DFT results

Task: estimate the r2SCAN result for the 14 O atoms (those within 4 Å of the defect) at an O vacancy holding one H (charge +1; as H on metal; the missing O was bonded to 1 In and 2 Ga; nearest metals Ga at 1.9 Å, In at 2.2 Å, Ga at 2.4 Å, Ga at 2.9 Å and Ga at 3.5 Å) in amorphous indium gallium oxide with an atomic In:Ga ratio of 1:1 (remark: not checked against measurements; a learned potential made the glass; without the cell's charged background, about 0.2 eV higher per unit of positive charge).
Answer: average O 1s XPS binding-energy shift (initial-state approximation, referenced to the same atoms without the defect) 0.23 eV